crystal & space group & case & measured & functional & remark & result \\
\hline
Cu (copper) & Fm$\bar{3}$m, No. 225 & cleavage fracture on a (111) plane decorated with Al_Cu substitutional defects, 18.09 Al per nm² or 1 per primitive cell of the plane, neutral cell, cut between atomic planes 2.06 Å apart, with Al on the relaxed surface after cleaving & - & r²SCAN & - & WF (of the face with Al) 4.00 eV \\
Pt (platinum) & Fm$\bar{3}$m, No. 225 & (5 $\bar{1}$ 1)-oriented surface, unreconstructed, vicinal to (100) & - & PBEsol & not checked against measurements & WF 5.71 eV \\
MoSi$_2$ (molybdenum disilicide) & I4/mmm, No. 139 & cleavage fracture on a (001) plane decorated with Nb_Mo substitutional defects, C11b structure, 2.44 Nb per nm² or 1 per 4 primitive cells of the plane, neutral cell, cut between atomic planes 1.33 Å apart, with Si outermost on both sides, with Nb on the relaxed surface after cleaving & - & r²SCAN & - & WF (of the face with Nb) 4.38 eV \\
ZrAl3 & I4/mmm & (001) surface, D023 structure, 17.2 Å slab, relaxed in the 1×1 cell, cut between atomic planes 2.14 Å apart, with 1 Al per cell outermost on one side and 2 Al per cell on the other & - & r²SCAN & r2SCAN probably overstates the clean faces' magnetism & WF (on the side cut with 1 Al per cell outermost) 4.06 eV; WF (on the side cut with 2 Al per cell outermost) 4.21 eV \\
NiSi$_2$ (nickel disilicide) & - & (597) facet, fluorite structure, unreconstructed, terrace ending in a whole Si-Ni-Si layer, vicinal to (111), lowest-energy edge termination in PBEsol at midway chemical potentials, whose least coordinated atom is Si with 5 neighbours, stoichiometric & - & LDA on rescaled PBEsol geometries & not checked against measurements & WF 4.92 eV \\
Rh & Fm-3m & (3 3 -1) surface, unreconstructed, vicinal to (110) & - & PBEsol & not checked against measurements & WF 4.85 eV \\
TiN (titanium nitride) & Fm$\bar{3}$m, No. 225 & (375) facet, unreconstructed, vicinal to Ti-ended (111), second lowest-energy edge termination in PBEsol at midway chemical potentials, whose least coordinated atom is Ti with 2 neighbours, stoichiometric & TiN (Fm-3m): work function 4.7 eV & RPBE on rescaled PBEsol geometries & not checked against measurements & WF 3.58 eV \\
VC (vanadium carbide) & Fm$\bar{3}$m, No. 225 & (110) facet, 16.1 Å slab, relaxed in the 1×1 cell, cut between atomic planes 1.47 Å apart, with V and C outermost on both sides & VC (Fm-3m): work function 3.85 eV (298 K) & r²SCAN & r2SCAN probably overstates the clean faces' magnetism; the slab has begun to turn into another phase & WF 4.36 eV \\
I/Ru(0001) at 0.25 ML coverage & - & - & - & r²SCAN+rVV10 & the slab's magnetism may be an artefact; the added element's arrangement is assumed & WF 4.19 eV \\
Pt$_3$Ti & Pm$\bar{3}$m, No. 221 & (100) facet, L12 structure, 15.7 Å slab, relaxed in the 1×1 cell, cut between atomic planes 1.96 Å apart, with Pt and Ti outermost on one side and Pt on the other & - & r²SCAN & - & WF (on the side cut with Pt and Ti outermost) 4.93 eV; WF (on the side cut with Pt outermost) 5.04 eV \\
Ni(111) (biaxial strain ε = +3%) & - & - & - & RPBE & - & WF 4.76 eV \\
TiSi & Pnma & (101) surface, FeB-type structure, axes b < c < a, 15.8 Å slab, relaxed in the 1×1 cell, cut between atomic planes 0.38 Å apart, with Ti outermost on both sides & - & r²SCAN & r2SCAN probably overstates the clean faces' magnetism & WF 4.26 eV \\
CoSi2 & Fm-3m & cleavage through a sheet of Fe on Co sites in the (111) plane, fluorite-type structure, 2.05 Fe per nm² or 1 per 4 primitive cells of the plane, neutral cell, cut between atomic planes 1.53 Å apart, with Si outermost on both sides, with Fe on the relaxed surface after cleaving & - & r²SCAN & - & WF (of the face with Fe) 5.16 eV \\
Co (cobalt) & P6$_3$/mmc, No. 194 & (6$\bar{1}$$\bar{5}$0) facet, unreconstructed, terrace ending in a close pair of planes, vicinal to (10-10), lowest-energy edge termination in PBEsol, whose least coordinated atom is Co with 7 neighbours & Co (hcp, P63/mmc): work function 5 eV & PBEsol & not checked against measurements & WF 4.71 eV \\
Ag3Sn & Pmmn & (001) surface, D0a structure, axes b < c < a, 15.6 Å slab, relaxed in the 1×1 cell, cut between atomic planes 1.75 Å apart, with Ag and Sn outermost on both sides & - & r²SCAN & - & WF 4.31 eV \\